Computed values

MgRuO4 (No. 13) was studied in r²SCAN, where its electron density-of-states effective mass equals 3.0 m_e, its effective density of states at the conduction band edge at 300 K equals 1.3e+20 per cm³, its energy separation to the next conduction band of the same spin equals 0.10 eV, its hole effective mass equals 7.1 m_e, its hole DOS mass m_dh equals 7.6 m_e and its effective valence band density of states (300 K) equals 5.2e+20 per cm³.
Within r²SCAN, MgZn2WO6 (No. 146) is found to have a V_zz at the Mg nucleus of 0.27 ×10²¹ V/m², a (V_xx − V_yy)/V_zz at the Mg site of 0.00, an absolute value of eQV_zz/h at the magnesium nucleus of 1.28 MHz, a highest Mg NQR frequency of 0.384 MHz, a V_zz at the W nucleus of 0.54 ×10²¹ V/m² and a (V_xx − V_yy)/V_zz at the W site of 0.00.